According to r2SCAN, a NaCl-type thorium monoselenide(100) slab has a surface formation energy of 0.75 J/m2.

According to r²SCAN+rVV10, a hexagonal LiBaSb(10-11) slab (P63/mmc) (remark: perhaps lowered by a distortion) has a surface formation energy of 0.68 J/m2.

At the r²SCAN+rVV10 level, a cubic Ba2Rh(331) slab (Fm-3m) shows a surface formation energy of 0.53 J/m2.

According to r²SCAN+rVV10, a cubic Ti2RuPd(111) slab (Fm-3m) has a surface formation energy of 2.32 J/m2.

At the r²SCAN+rVV10 level, an orthorhombic Ba4Ge4H(013) slab (Pmc21) shows a surface formation energy of 0.68 J/m2.

According to r2SCAN, the (20-21) surface of hexagonal Hf (hafnium) (P6/mmm) has a surface formation energy of 2.03 J/m2.

At the r²SCAN+rVV10 level, a trigonal SrAl2H2(0001) slab (P-3m1) shows a surface formation energy of 0.88 J/m2.

According to r²SCAN+rVV10, an orthorhombic Yb8Si11(011) slab (Imm2) has a surface formation energy of 1.31 J/m2.

According to r2SCAN, an orthorhombic RaNi12B6(111) slab (Cmc21) (no spin) has a surface formation energy of 1.91 J/m2.

According to PBE, an orthorhombic VPS(011) slab (Immm) has a surface formation energy of 0.39 J/m2.

At the r²SCAN+rVV10 level, the (021) surface of NaPd3H2 (Cmmm) shows a surface formation energy of 0.81 J/m2.

At the r2SCAN level, a cubic Sc3AgN(110) slab (Pm-3m) shows a surface formation energy of 1.63 J/m2.

At the PBE level, a tetragonal BaPdSi3(103) slab (I4mm) shows a surface formation energy of 0.79 J/m2.

At the r2SCAN level, a cubic Co2TaIn(110) slab (Fm-3m) shows a surface formation energy of 2.26 J/m2.

According to r²SCAN+rVV10, a tetragonal LiBa2I5(213) slab (I4/mcm) has a surface formation energy of 0.26 J/m2.

At the r²SCAN+rVV10 level, a trigonal Cu2ScS2(10-10) slab (P-3m1) shows a surface formation energy of 0.47 J/m2.

At the PBE level, a rhombohedral Li3Pt2(0001) slab (R-3m) shows a surface formation energy of 0.59 J/m2.

At the r2SCAN level, the (10-10) surface of hexagonal LaF3 (lanthanum fluoride) (P63/mmc) shows a surface formation energy of 0.62 J/m2.

According to r2SCAN, an A-type yttrium oxide(0001) slab (P-3m1) has a surface formation energy of 0.91 J/m2. As measured, Y2O3 (cubic, Ia-3) has a mean surface energy of 1.66 J/m² (surface enthalpy).

At the PBE level, a tetragonal Hg5In5Sb6Te4(001) slab (P-4m2) (another cut) shows a surface formation energy of 0.50 J/m2.

According to r2SCAN, a cubic Zn4P6N12S(321) slab (I-43m) (remark: may be polar) has a surface formation energy of 2.15 J/m2.

According to r²SCAN+rVV10, a tetragonal Cs2CaI4(110) slab (I4/mmm) has a surface formation energy of 0.22 J/m2.

According to r²SCAN+rVV10, the (011) surface of monoclinic SnCl4 (tin tetrachloride) (P21/c) has a surface formation energy of 0.21 J/m2.

According to r2SCAN, a hexagonal Pd2Pt3Ga(21-30) slab (P63/mcm) has a surface formation energy of 1.68 J/m2.

At the r²SCAN+rVV10 level, a rhombohedral La2Rh3Bi(10-11) slab (R-3m) shows a surface formation energy of 0.91 J/m2.

At the r2SCAN level, the (111) surface of ZrW2 (Fd-3m) shows a surface formation energy of 3.25 J/m2.

At the r²SCAN+rVV10 level, the (100) surface of LiCN (Pnma) shows a surface formation energy of 0.34 J/m2.

According to r2SCAN, a cubic Au2ZrGa(211) slab (Fm-3m) has a surface formation energy of 1.09 J/m2.

According to r²SCAN+rVV10, a vacancy-ordered double perovskite cesium hexachlorostannate(211) slab has a surface formation energy of 0.26 J/m2.

According to PBE, a trigonal CsY2Te3(0001) slab (P-3m1) has a surface formation energy of 0.28 J/m2.

At the PBE level, the (100) surface of V9Pt (P4/mmm) shows a surface formation energy of 2.51 J/m2.

At the r2SCAN level, a rhombohedral ScTi10As12(0001) slab (R3m) shows a surface formation energy of 0.32 J/m2.